DFT results

Calculations on K2PbSSe (P2_1/m, #11) with GGA-PBEsol yield an E_form of -0.88 eV atom⁻¹.